Calculated properties

When an In atom (neighbours O at 2.06, 2.14, 2.20 and 2.21 Å; nearest metal Ga at 2.97 Å; 1.89 Å from the defect) with the most spin in its sphere at an O vacancy (charge +1; the missing O was bonded to 1 In and 2 Ga; nearest metals Ga at 1.8 Å, In at 1.9 Å, Ga at 2.9 Å, In at 3.0 Å and Zn at 3.3 Å) in amorphous In-Ga-Zn oxide (In:Ga:Zn = 4:2:3) is calculated with LAK on r²SCAN geometries (remark: a learned potential made the glass; this form is never the stable one in HSE06), the atomic s spin population ρ_s in the PAW sphere is 0.096 electrons, the l = 1 projected spin population in the atom's PAW augmentation sphere is 0.081 electrons and the d spin density integrated over the atom's PAW sphere is 0.004 electrons.
We ran HSE06 + Boltzmann transport with a constant mean free path on CsAgCl3 (space group #139) (DFT-r2SCAN optimised crystal structure) (remark: the same calculation in r2SCAN missed its lab check; without dispersion, so weakly bound layers or chains may lie too far apart; the mean Hall coefficient's sign depends on the scattering that is assumed; so anisotropic that a polycrystal's value can lie far from the mean) and found that its ordinary low-field Hall coefficient R_H for B ∥ a at 295 K (negative for electrons) is 33.0 ×10⁻¹⁰ m³/C, its low-field ordinary Hall coeff. (295 K, B ∥ c, n-type negative) is -65.3 ×10⁻¹⁰ m³/C and its ordinary Hall coefficient R_0 in the weak-field limit at 295 K, averaged over directions (negative for electron-like carriers) is 0.211 ×10⁻¹⁰ m³/C.
We ran PBEsol on HSE06 geometries on an interstitial N atom (N_i) in 3C-silicon carbide (3C polytype, charge 0, spin 1/2, about C2v symmetry, nucleus: C with 1 N at 1.38 Å and 2 Si at 1.79 Å, with the most spin) and found that its isotropic HFCC for ¹³C is 48.5 MHz, its dipolar part of the ¹³C hyperfine interaction, (A∥ − A_iso)/2 is 59.8 MHz and its atomic spin population (Voronoi partitioning) is 0.610 electrons.
When MoO2(NH2)Br* → MoO2(HBr)(NH)* on the Mo/N-terminated β-Mo2N(001) surface is calculated with rev-vdW-DF2 (remark: this method missed its lab check; the program warned about an electronic state; only an estimate, as no saddle converged; the top lies below the separated reactants or products), the activation energy (E_a) relative to the adsorbed reactant state is 2.71 eV.
When the reaction BuSH → SBu* + H* (by S-H scission; BuSH = butanethiol) on clean TiSi2(001) with the C54 structure (1.57 nm² surface unit cell, gas-phase pressure of 10 Pa) is calculated with transition-state theory on r²SCAN+rVV10 (remark: this method missed its lab check on sticking probabilities; the slab has a lower form), the Arrhenius activation energy referenced to the adsorbed state at 250 °C is 0.20 eV, the log10 of the first-order pre-exponential factor for reaction of the adsorbed species in s⁻¹ at 250 °C is 12.9, the log10(k/s⁻¹) from the adsorbed state at 250 °C is 11.0, the log10(k_rev/s⁻¹) at 250 °C is 3.6 and the log10 of the fraction of impinging molecules that react at 250 °C is 0.0.
When a C atom (bonded to N) of gaseous methyl isocyanide (CNMe) (free molecule) is calculated with r²SCAN ΔSCF on r²SCAN+rVV10 geometries, the C 1s core ionization energy (vacuum-level reference, calibrated using one measured peak) is 292.26 eV, the carbon 1s core-electron binding energy shift (ΔCEBE) from C bonded to 4 H in gaseous CH4 is 1.42 eV, the initial-state part of BE(C 1s) − BE(1s of C bonded to 4 H in CH4 gas) is 1.39 eV and the final-state relaxation contribution to the C 1s chemical shift from carbon bonded to 4 hydrogen atoms in the free CH4 molecule is 0.03 eV.
We ran HSE06 on r²SCAN+rVV10 geometries on wz-ZnO with 6.25% of the O sites vacant and no compensating defects (unstressed, Zn48O45 simulation cell, polarization switching of 48 f.u. along the lowest unconstrained path identified) (remark: not checked against measurements) and found that its energy barrier to polarisation reversal, ΔE_b is 51.6 meV per formula unit.
We ran r²SCAN-D4//ωB97X-D3(BJ) on the gas-phase dissociation Mg(thd) → Mg + thd (thd: 2,2,6,6-tetramethyl-3,5-heptanedionato) (remark: not checked against measurements) and found that its bond dissociation energy D_0 is 3.63 eV.